{"formula": "ScSb3SeTe5", "sg": "Pm, No. 6", "xc": "B1WC", "calculated band gap [eV]": 0.98}